Calculated properties

CuSiO3 in Pbcn by r2SCAN+U => formation energy per atom -2.15 eV per atom
Sr2CaSbN in P4/mmm by r²SCAN => total magnetic moment per atom 0.00 Bohr magnetons per atom